Calculated properties

Formula & Symmetry & Case & Functional & Remark & Result & measured \\
\hline
rhombohedral PtCu(10$\bar{1}$1) surface & #166 & 9.2-Å-thick slab & DFT (r2SCAN) & - & work function 5.21 eV & - \\
RuFeS4 & P2/m & neutral Fe vacancy, under +1.5% of biaxial strain in the (010) plane (on the ordered crystal's own axes), 24-atom cell & DFT-PBEsol & - & computed widest gap near the Fermi level 0.209 eV; computed gap between filled and empty levels 0.000 eV & - \\
Al4In2TeSe3S2 & - & sheet & DFT-PBEsol & doubtful & electron affinity 3.97 eV & - \\
GaAlSb2 & R3m & (11-20) surface, 4.3 Å film & DFT-PBE & - & electron affinity 3.67 eV & - \\
Ba2Fe4S3Se3 & Amm2 & Br substituting for Se (4-fold site), 1 in 6 & DFT-PBE & doubtful: it includes the strain energy of another functional's geometry & substitution energy 0.78 eV & - \\
tetragonal BaNbMnAs$_{2}$(100) surface & #119 & 8.0-Å-thick slab & DFT-PBE & doubtful: it includes the strain energy of another functional's geometry & surface energy 1.11 J/m2 & - \\
LaGa$_{2}$ & - & (11$\bar{2}$0)-cut slab, thickness ~8 Å, Si replacing the outermost Ga atoms & PBEsol+D3(BJ) & doubtful & density of states within about 0.2 eV of the Fermi level 0.511 states/eV per atom & - \\
hexagonal WSiC$_{2}$ & #186 & - & PET-OMAD-S (machine-learned potential) & - & elastic constant C44 48.33 GPa & - \\
open-framework silicon (Si24) & #63 & $\mathrm{Va_{Si}}^{×}$ center (site 2 of 3), 36-atom cell, μ$_{i}$ = μ$_{i}$(pure element) & rSCAN & doubtful: it includes the strain energy of another functional's geometry & formation energy 4.19 eV & - \\
cobalt disilicide & - & (110)-cut slab, thickness ~11 Å, Cu replacing the outermost Si atoms & DFT-PBEsol & - & density of states within about 0.2 eV of the Fermi level 0.559 states/eV per atom; spin polarisation near the Fermi level -3.84 %; largest spin moment on one atom 0.404 μB & - \\
tetragonal STO & #99 & - & DFT-PBE & - & lattice constant a 3.933 Å; lattice constant c 3.983 Å & - \\
SrSnF4 & R-3m & S substituting for F (next to 3 Sn and 1 Sr), 1 in 16 & PBEsol+D3(BJ) & doubtful: it includes the strain energy of another functional's geometry & substitution energy 4.89 eV & - \\
monoclinic silicon dioxide & #5 & $\mathrm{Va_{Si}}^{×}$ center (site 1 of 3), in the silicon-rich limit, using a cell of 24 atoms & DFT-PBE & doubtful: it includes the strain energy of another functional's geometry & formation energy 14.98 eV & - \\
orthorhombic yttria(010) surface & #56 & 12.1-Å-thick slab & DFT-PBE & - & electron affinity 1.81 eV & Y2O3 (Ia-3): electron affinity 1.84 eV \\
rhombohedral Sc$_{4}$Y$_{2}$O$_{9}$ & #146 & $\mathrm{Sc_{Y}}^{×}$ center (7-fold site), 60-atom cell, μ$_{i}$ = μ$_{i}$(pure element) & DFT-PBEsol & - & formation energy 0.24 eV & - \\
hexagonal TiNbN$_{2}$(11$\bar{2}$0) surface & #187 & 7.3-Å-thick slab & DFT-PBE & - & mean distance to the nearest neighbour 2.078 Å; distance between the film's outermost nuclei 5.739 Å; shortest distance between two atoms 1.963 Å & - \\
tetragonal CoPdNi & #107 & - & DFT-PBEsol & - & net magnetic moment 0.92 μB/atom & - \\
Sn3Ge4Si5 & P3m1 & Sb substituting for Ge (site 4 of 4), 1 in 12 & DFT-PBEsol & - & computed gap between filled and empty levels 0.000 eV & - \\
trigonal ZrTiTaN$_{3}$ & #156 & $\mathrm{Hf_{Ta}}$ center, 1-in-4 replacement & DFT (LDA) & - & density of states within about 0.4 eV of the Fermi level 0.371 states/eV per atom & - \\
orthorhombic TaW$_{2}$CN$_{2}$(010) surface & #38 & 4.4-Å-thick slab & DFT-PBE & - & work function 4.50 eV & - \\
rhombohedral InGa$_{2}$AlSb$_{4}$(11$\bar{2}$0) surface & #160 & 11.0-Å-thick slab & DFT (r2SCAN) & - & ionization energy 4.81 eV & - \\
monoclinic Bi$_{2}$Sb$_{2}$Se$_{3}$STe$_{2}$ & #6 & two-dimensional (2D) nanosheet, 2-layer-thick film & HSE06+D3(BJ) & - & computed smallest direct gap 1.065 eV & - \\
monoclinic Sc$_{6}$TaNbO$_{14}$ & #5 & - & DFT-PBEsol & - & computed band gap 3.10 eV & - \\
trigonal Ga$_{2}$SeS & #156 & two-dimensional (2D) nanosheet, 2-layer-thick film & DFT (LDA) & - & ionization energy 5.55 eV & - \\
hexagonal hafnium orthosilicate & #187 & $\mathrm{N_{O}}$ center (next to 1 Si), 1-in-24 replacement & hybrid DFT (HSE06) & - & computed widest gap near the Fermi level 2.667 eV; computed gap between filled and empty levels 2.538 eV; net spin moment of the cell 1 μB; largest spin moment on one atom 0.566 μB & undoped HfSiO4 (amorphous): band gap 6.0 eV \\
cubic CoCu$_{2}$ & #225 & $\mathrm{Ru_{Co}}$ center, 12.5% Ru doping & DFT-PBEsol & doubtful: differences from other cells or methods may come from unequal k-meshes, smearings or other settings & net spin moment of the cell 12.97 μB; largest spin moment on one atom 1.495 μB & - \\
rhombohedral ScGa$_{2}$AlO$_{6}$ & #146 & $\mathrm{Va_{Al}}^{×}$ center, 40 atoms per supercell & B3LYP & - & computed widest gap near the Fermi level 3.950 eV; computed gap between filled and empty levels 1.753 eV; net spin moment of the cell 3 μB; largest spin moment on one atom 0.493 μB & - \\
tetragonal NaLiAsPN$_{4}$(100) surface & #82 & 4.9-Å-thick slab & DFT-PBEsol & - & surface energy 1.39 J/m2 & - \\
Ba2N & R-3m & (11-20) surface, 5.9 Å film & AM05 & doubtful: it includes the strain energy of another functional's geometry & surface energy 0.55 J/m2 & - \\
cubic Ni$_{2}$AgSn & #225 & - & DFT-PBEsol & - & computed band gap 0.00 eV & - \\
tetragonal TiVC$_{2}$(110) surface & #123 & 4.2-Å-thick slab & DFT-PBE & - & density of states within about 0.2 eV of the Fermi level 0.432 states/eV per atom & - \\
tetragonal NbSiAs(100) surface & #129 & 7.0-Å-thick slab & DFT-PBEsol & - & surface energy 2.12 J/m2 & - \\